DFT results

Compound; Space group; Method; Result
Pd3TiMg2; P4/mmm, No. 123; r2SCAN; "elastic constant (C11) 106 GPa; elastic constant (C12) 95.6 GPa; elastic constant (C13) 98.7 GPa; elastic constant (C33) 126 GPa; elastic constant (C44) 56.7 GPa; elastic constant (C66) 59.1 GPa"
BiCe2Rb3Se6; C2/m, No. 12; r2SCAN+rVV10; "elastic constant (C11) 69.9 GPa; elastic constant (C12) 21.1 GPa; elastic constant (C13) 24.2 GPa; elastic constant (C22) 69.9 GPa; elastic constant (C23) 24.2 GPa; elastic constant (C33) 57.6 GPa"
C2H9Cl2NNiO4; P21, No. 4; r2SCAN+U+rVV10; elastic constant (C46) 2.7 GPa
ordered Cd0.5Zn0.5Se; Pmn21, No. 31; r2SCAN+rVV10; "elastic constant (C11) 85.9 GPa; elastic constant (C12) 49.9 GPa; elastic constant (C13) 38.5 GPa; elastic constant (C22) 92.8 GPa; elastic constant (C23) 41.4 GPa; elastic constant (C33) 98.8 GPa"
Al3CuNi2Sc3; P-62m, No. 189; r2SCAN; "elastic constant (C11) 191 GPa; elastic constant (C12) 62.0 GPa; elastic constant (C13) 97.1 GPa; elastic constant (C33) 133 GPa; elastic constant (C44) 85.0 GPa"
ScZr2FeCu2Al3; Amm2; r2SCAN; "elastic constant (C11) 178 GPa; elastic constant (C12) 93.2 GPa; elastic constant (C13) 83.7 GPa; elastic constant (C22) 176 GPa; elastic constant (C23) 79.5 GPa; elastic constant (C33) 185 GPa"
CuPd4V; Pmmm, No. 47; r2SCAN; "elastic constant (C44) 88.2 GPa; elastic constant (C55) 29.5 GPa; elastic constant (C66) 98.5 GPa"
Sr2Ru2Ga2C; C2/m; r2SCAN; "elastic constant (C11) 117 GPa; elastic constant (C12) 15.1 GPa; elastic constant (C13) 27.5 GPa; elastic constant (C22) 113 GPa; elastic constant (C23) 40.2 GPa; elastic constant (C33) 68.4 GPa"
C28H28Br2Cd2N4O10; P-1, No. 2; r2SCAN+rVV10; "elastic constant (C45) 0.8 GPa; elastic constant (C46) -0.8 GPa; elastic constant (C56) -2.0 GPa"
V2Cu5O10; P21/c, No. 14; r2SCAN; "elastic constant (C11) 211 GPa; elastic constant (C12) 41.9 GPa; elastic constant (C13) 34.9 GPa; elastic constant (C22) 76.3 GPa; elastic constant (C23) 34.9 GPa; elastic constant (C33) 78.4 GPa"
Li6Zn3(BO3)4; P-1; r2SCAN; "elastic constant (C11) 202 GPa; elastic constant (C12) 56.4 GPa; elastic constant (C13) 71.5 GPa; elastic constant (C22) 108 GPa; elastic constant (C23) 77.5 GPa; elastic constant (C33) 136 GPa"
Ba2PO3N; Pnma; r2SCAN; "elastic constant (C44) 32.4 GPa; elastic constant (C55) 44.6 GPa; elastic constant (C66) 47.2 GPa"
AuPdNb2; Cmmm, No. 65; r2SCAN; "elastic constant (C44) 121 GPa; elastic constant (C55) 29.4 GPa; elastic constant (C66) 121 GPa"
Y6C2O3N; C2/m, No. 12; r2SCAN; elastic constant (C46) -1.2 GPa
C22H20F4I2N4O2; P-1, No. 2; r2SCAN+rVV10; "elastic constant (C45) 3.6 GPa; elastic constant (C46) -5.1 GPa; elastic constant (C56) -5.0 GPa"
C26H16CuN4O4; P-1, No. 2; r2SCAN+rVV10; "elastic constant (C24) -1.1 GPa; elastic constant (C25) -0.3 GPa; elastic constant (C26) -29.7 GPa; elastic constant (C34) 4.7 GPa; elastic constant (C35) 18.4 GPa; elastic constant (C36) 3.8 GPa"
Sc4C2BiS; P-6m2, No. 187; r2SCAN; "elastic constant (C11) 227 GPa; elastic constant (C12) 69.0 GPa; elastic constant (C13) 51.1 GPa; elastic constant (C33) 202 GPa; elastic constant (C44) 57.9 GPa"
SnCu3Se2S2; C2, No. 5; r2SCAN; elastic constant (C46) 0.2 GPa
MoIn2TeO8; Cmmm, No. 65; r2SCAN; "elastic constant (C44) 60.9 GPa; elastic constant (C55) 110 GPa; elastic constant (C66) 29.9 GPa"
Cu5Li2Si4O14; P-1, No. 2; r2SCAN; "elastic constant (C45) 21.8 GPa; elastic constant (C46) 0.0 GPa; elastic constant (C56) 1.8 GPa"
C16H24N6O8; P-1, No. 2; r2SCAN+rVV10; "elastic constant (C11) 34.1 GPa; elastic constant (C12) 22.9 GPa; elastic constant (C13) 40.5 GPa; elastic constant (C22) 50.7 GPa; elastic constant (C23) 40.3 GPa; elastic constant (C33) 75.2 GPa"
SnEu2S4; Pbam, No. 55; r2SCAN+rVV10; "elastic constant (C44) 36.9 GPa; elastic constant (C55) 41.1 GPa; elastic constant (C66) 35.1 GPa"
CoP2; P21/c; r2SCAN; "elastic constant (C11) 370 GPa; elastic constant (C12) 54.1 GPa; elastic constant (C13) 84.5 GPa; elastic constant (C22) 454 GPa; elastic constant (C23) 56.0 GPa; elastic constant (C33) 379 GPa"
SnFe3Ge2; P6/mmm, No. 191; r2SCAN; "elastic constant (C11) 226 GPa; elastic constant (C12) 79.9 GPa; elastic constant (C13) 53.5 GPa; elastic constant (C33) 224 GPa; elastic constant (C44) 40.1 GPa"
Mo3RbSe3; P63/m, No. 176; r2SCAN; "elastic constant (C11) 35.4 GPa; elastic constant (C12) 16.7 GPa; elastic constant (C13) 10.9 GPa; elastic constant (C33) 227 GPa; elastic constant (C44) 14.0 GPa"
Ga4Pd2Mg3; C2/m, No. 12; r2SCAN; "elastic constant (C44) 27.8 GPa; elastic constant (C55) 59.4 GPa; elastic constant (C66) 35.0 GPa; elastic constant (C15) -18.8 GPa; elastic constant (C25) -16.6 GPa; elastic constant (C35) -8.8 GPa"
LiTiO5P; Pnma, No. 62; r2SCAN; "elastic constant (C11) 155 GPa; elastic constant (C12) 66.6 GPa; elastic constant (C13) 67.6 GPa; elastic constant (C22) 306 GPa; elastic constant (C23) 71.9 GPa; elastic constant (C33) 168 GPa"
NiCoTe2; Ibam; r2SCAN+rVV10; "elastic constant (C11) 83.5 GPa; elastic constant (C12) 20.2 GPa; elastic constant (C13) 23.5 GPa; elastic constant (C22) 44.3 GPa; elastic constant (C23) 18.0 GPa; elastic constant (C33) 89.6 GPa"
FeNi2Rh; P4/mmm; r2SCAN; "elastic constant (C11) 295 GPa; elastic constant (C12) 199 GPa; elastic constant (C13) 166 GPa; elastic constant (C33) 313 GPa; elastic constant (C44) 141 GPa; elastic constant (C66) 164 GPa"
L12 Ag3Mg; Pm-3m, No. 221; r2SCAN; "elastic constant (C11) 100 GPa; elastic constant (C12) 81.8 GPa; elastic constant (C44) 46.1 GPa"
Cu2PtMg3Y3; P-62m, No. 189; r2SCAN; "elastic constant (C11) 90.7 GPa; elastic constant (C12) 58.5 GPa; elastic constant (C13) 61.0 GPa; elastic constant (C33) 82.1 GPa; elastic constant (C44) 28.3 GPa"
YSr5S6; C2/m, No. 12; r2SCAN+rVV10; "elastic constant (C11) 112 GPa; elastic constant (C12) 30.1 GPa; elastic constant (C13) 41.1 GPa; elastic constant (C22) 112 GPa; elastic constant (C23) 41.3 GPa; elastic constant (C33) 100 GPa"